Compound	Symmetry	Functional	Rigidity modulus [GPa]	Modulus of elasticity [GPa]	Poisson's ratio	ρ [g/cm3]	Bulk modulus B [GPa]	Elastic anisotropy (universal index)
Sr3IrO6	R-3	DFT-r2SCAN	34.8	93.4	0.34	5.75	99.4	0.33
rubidium copper chloride Rb2CuCl4	No. 64	r2SCAN+rVV10	9.1	23.9	0.31	3.24	20.9	1.9